DFT results

| Compound | Space group | System | Functional | Remark | Result |
|---|---|---|---|---|---|
| (112̄0)-oriented CdInAsS surface | R3m, #160 | CdInAsS-terminated, with CdInAsS beneath, from the bulk band edges | r2SCAN+rVV10 | - | ionization potential (IP) 5.3 eV |
| (111)-oriented Pb₂MgTeO₆ surface | Fm3̄m, #225 | terminated by half a plane of Mg, with PbO₃ beneath | DFT (r2SCAN) | - | energy of occupied surface states above the valence band maximum 0.16 eV; directionally averaged tensile surface stress -1.6 N/m |
| LaYMn₄Ge₄ (lanthanum yttrium manganese germanide) | P4/mmm, #123 | (001)-oriented surface, Ge-terminated, with 2 Mn beneath | DFT (r2SCAN) | - | workfunction 5.0 eV |
| KSmS₂ (potassium samarium sulfide) | R3̄m, #166 | (101̄1)-oriented surface, terminated by half a plane of K, with S beneath, from the bulk band edges | r2SCAN+rVV10 | 4f levels left out | electron affinity (EA) 2.3 eV |